Computed values

HSE06 predicts that Mg3Mn2HgS6 (space group P3m1) (remark: not the ground state) has a formation energy from the elements of -1.22 eV atom⁻¹.